{"compound": "gaseous B(NMe2)2⁻", "system": "anion of: bis(dimethylamido)boron", "method": "ωB97M-V//ωB97X-D3(BJ)", "remark": "the ion is at best metastable", "ground-state spin multiplicity": 1}
{"compound": "gaseous HfCpCl2", "method": "ωB97M-V//ωB97X-D3(BJ)", "ground-state spin multiplicity": 2}
{"compound": "gaseous IrF4⁻", "system": "anion of: iridium tetrafluoride", "method": "ωB97M-V//ωB97X-D3(BJ)", "ground-state spin multiplicity": 3}
{"compound": "gaseous Co(iPr-amd)3", "system": "iPr-amd: N,N'-diisopropylacetamidinato", "method": "ωB97M-V//PBE0-D3(BJ)", "ground-state spin multiplicity": 1}
{"compound": "gaseous RhH(SiH3)Cl3", "method": "ωB97M-V//ωB97X-D3(BJ)", "remark": "a ground state's spin is unsure; a species has a lower, rearranged form", "ground-state spin multiplicity": 1}
{"compound": "gaseous CoF(CO)", "system": "name: carbonylfluorocobalt", "method": "ωB97M-V//ωB97X-D3(BJ)", "ground-state spin multiplicity": 3}
{"compound": "gaseous Ru(acac)(CO)⁺", "system": "cation of: (acetylacetonato)(carbonyl)ruthenium", "method": "ωB97M-V//ωB97X-D3(BJ)", "ground-state spin multiplicity": 1}
{"compound": "gaseous Sb(vinyl)⁺", "system": "cation of: vinylantimony", "method": "ωB97M-V//ωB97X-D3(BJ)", "ground-state spin multiplicity": 2}
{"compound": "gaseous IrF2(OH)⁺", "system": "cation of: difluoro(hydroxo)iridium", "method": "ωB97M-V//ωB97X-D3(BJ)", "ground-state spin multiplicity": 2}
{"compound": "gaseous MoCl3Br", "system": "name: bromotrichloromolybdenum", "method": "ωB97M-V//ωB97X-D3(BJ)", "ground-state spin multiplicity": 3}
{"compound": "gaseous Mg(iPr-amd)⁻", "system": "anion of: (N,N'-diisopropylacetamidinato)magnesium", "method": "ωB97M-V//ωB97X-D3(BJ)", "ground-state spin multiplicity": 1}
{"compound": "gaseous Ni(O)H⁺", "system": "rearranged, cation of: hydridooxonickel", "method": "ωB97M-V//ωB97X-D3(BJ)", "ground-state spin multiplicity": 3}
{"compound": "gaseous Ru(PhEt)", "system": "PhEt: ethylbenzene", "method": "ωB97M-V//ωB97X-V", "ground-state spin multiplicity": 3}
{"compound": "gaseous Ni(OH)(Me-amd)", "system": "name: (N,N'-dimethylacetamidinato)(hydroxo)nickel", "method": "ωB97M-V//ωB97X-D3(BJ)", "ground-state spin multiplicity": 3}
{"compound": "gaseous HfCl3", "method": "ωB97M-V//PBE0-D3(BJ)", "ground-state spin multiplicity": 2}
{"compound": "gaseous NiMe2", "system": "name: dimethylnickel", "method": "ωB97M-V//ωB97X-D3(BJ)", "remark": "a ground state's spin is unsure", "ground-state spin multiplicity": 3}